Simulation summary

crystal  symmetry  method  shear modulus [GPa]  modulus of elasticity in tension [GPa]  experimental value
Cd3SiO5  R3m, #160  DFT (r2SCAN)  32  88  -
Ba2AgReO6  Fm-3m, #225  DFT (r2SCAN)  29  79  -
Ru2Al2Si  I4mm, #107  DFT (r2SCAN)  139  342  -
Ba4InAs3Te  Cmmm  r2SCAN+rVV10  18  47  -
Y2Zr4O11  Cm, #8  DFT (r2SCAN)  97  251  (ZrO2)0.8(Y2O3)0.2 (alloy, cubic, Fm-3m): Young's modulus 185 GPa (single crystal, 293 K, static modulus, after annealing)
Li2SrOsSi  P4/nmm, #129  DFT (r2SCAN)  17  43  -
Ca2Rh3Si  R-3m  DFT (r2SCAN)  56  147  -
Hf3Re2N  P4132, #213  DFT (r2SCAN)  86  230  -